Calculated properties

r2SCAN+U gives Bi₂FeAlO₆ (space group R3) a number of 3p electrons per aluminum atom in filled states of 0.6, a centre of gravity of the occupied Al 3p states with respect to the top of the valence band of -4.37 eV, a number of 2p electrons per oxygen atom in filled states of 5.1 and a centre of gravity of the occupied O 2p states with respect to the top of the valence band of -2.65 eV.
r2SCAN+rVV10 predicts that Y4Sb3Te (space group Pm-3m) has a number of 5s electrons per tellurium atom in filled states of 1.6, a tellurium 5s band centre (filled states only, Fermi level at zero) of -12.74 eV, a number of 5p electrons per tellurium atom in filled states of 4.5 and a tellurium 5p band centre (filled states only, Fermi level at zero) of -4.42 eV.
r²SCAN gives ZnTiTeO₆ (space group P3̄1c) a number of 5p electrons per tellurium atom in filled states of 1.2, a centre of gravity of the occupied Te 5p states with respect to the top of the valence band of -5.28 eV, a number of 2p electrons per oxygen atom in filled states of 5.0 and a centre of gravity of the occupied O 2p states with respect to the top of the valence band of -2.38 eV.
r²SCAN predicts that Y₂ScGa₉ (space group P4/mmm) has a number of 4d electrons per yttrium atom in filled states of 2.5, an yttrium 4d band centre (filled states only, Fermi level at zero) of -2.72 eV, a number of 3d electrons per scandium atom in filled states of 2.1, a scandium 3d band centre (filled states only, Fermi level at zero) of -2.17 eV, a number of 4s electrons per gallium atom in filled states of 1.1 and a gallium 4s band centre (filled states only, Fermi level at zero) of -6.17 eV.
r2SCAN+rVV10 gives C13H16N2O2 (space group Cc) a number of 2p electrons per nitrogen atom in filled states of 3.5 and a centre of gravity of the occupied N 2p states with respect to the top of the valence band of -4.93 eV.
r²SCAN predicts that Mg₅In₅Sn₂ (space group C2/m) has a number of 5s electrons per indium atom in filled states of 1.4, an indium 5s band centre (filled states only, Fermi level at zero) of -5.09 eV, a number of 5p electrons per indium atom in filled states of 2.4, an indium 5p band centre (filled states only, Fermi level at zero) of -3.34 eV, a number of 5s electrons per tin atom in filled states of 1.7 and a tin 5s band centre (filled states only, Fermi level at zero) of -7.00 eV.
r²SCAN gives Sr₃LaV₃O₁₂ (space group Cm) a number of 2p electrons per oxygen atom in filled states of 4.9 and a centre of gravity of the occupied O 2p states with respect to the top of the valence band of -1.81 eV.
r²SCAN predicts that Cu₅Al (space group Cmmm) has a number of 3d electrons per copper atom in filled states of 9.8, a copper 3d band centre (filled states only, Fermi level at zero) of -3.33 eV, a number of 3p electrons per aluminum atom in filled states of 2.7 and an aluminum 3p band centre (filled states only, Fermi level at zero) of -4.25 eV.
r²SCAN predicts that CsAl₃(Se₂O₅)₃(SeO₃)₂ (space group P6̄2c) has a number of 2p electrons per oxygen atom in filled states of 4.8 and a centre of gravity of the occupied O 2p states with respect to the top of the valence band of -2.91 eV.
r²SCAN gives NaErO₂ (space group R3̄m) a number of 5d electrons per erbium atom in filled states of 1.3, a centre of gravity of the occupied Er 5d states with respect to the top of the valence band of -1.81 eV, a number of 2p electrons per oxygen atom in filled states of 5.0 and a centre of gravity of the occupied O 2p states with respect to the top of the valence band of -1.20 eV.
r²SCAN predicts that Ni2Sb (space group P4/nmm) has a number of 3d electrons per nickel atom in filled states of 8.9, a nickel 3d band centre (filled states only, Fermi level at zero) of -1.95 eV, a number of 5s electrons per antimony atom in filled states of 1.7, an antimony 5s band centre (filled states only, Fermi level at zero) of -10.28 eV, a number of 5p electrons per antimony atom in filled states of 3.6 and an antimony 5p band centre (filled states only, Fermi level at zero) of -4.47 eV.
r²SCAN gives LaMgAu₂Ga (space group I4̄m2) a number of 5d electrons per lanthanum atom in filled states of 2.2, a lanthanum 5d band centre (filled states only, Fermi level at zero) of -2.44 eV, a number of 4f electrons per lanthanum atom in filled states of 0.2, a lanthanum 4f band centre (filled states only, Fermi level at zero) of -1.94 eV, a number of 5d electrons per gold atom in filled states of 9.6 and a gold 5d band centre (filled states only, Fermi level at zero) of -5.11 eV.
r²SCAN gives BaPtSn₂Ge (space group I4mm) a number of 5p electrons per barium atom in filled states of 6.0, a barium 5p band centre (filled states only, Fermi level at zero) of -13.75 eV, a number of 5d electrons per platinum atom in filled states of 9.1, a platinum 5d band centre (filled states only, Fermi level at zero) of -3.70 eV, a number of 5s electrons per tin atom in filled states of 1.6 and a tin 5s band centre (filled states only, Fermi level at zero) of -7.21 eV.
r2SCAN+U+rVV10 gives Na₂MnCl₅ (space group Cmcm) a number of 3d electrons per manganese atom in filled states of 5.0, a centre of gravity of the occupied Mn 3d states with respect to the top of the valence band of -3.40 eV, a number of 3p electrons per chlorine atom in filled states of 5.6 and a centre of gravity of the occupied Cl 3p states with respect to the top of the valence band of -1.57 eV.
r²SCAN predicts that Ti₃Ni₇As₄ (space group C2/m) has a number of 3d electrons per titanium atom in filled states of 3.0, a titanium 3d band centre (filled states only, Fermi level at zero) of -2.36 eV, a number of 3d electrons per nickel atom in filled states of 8.9, a nickel 3d band centre (filled states only, Fermi level at zero) of -2.36 eV, a number of 4s electrons per arsenic atom in filled states of 1.6 and an arsenic 4s band centre (filled states only, Fermi level at zero) of -12.90 eV.
r²SCAN predicts that GdY₂SbO₇ (space group Cmcm) has a number of 5s electrons per antimony atom in filled states of 0.7, a centre of gravity of the occupied Sb 5s states with respect to the top of the valence band of -7.86 eV, a number of 5p electrons per antimony atom in filled states of 1.1, a centre of gravity of the occupied Sb 5p states with respect to the top of the valence band of -4.60 eV, a number of 2p electrons per oxygen atom in filled states of 5.0 and a centre of gravity of the occupied O 2p states with respect to the top of the valence band of -2.06 eV.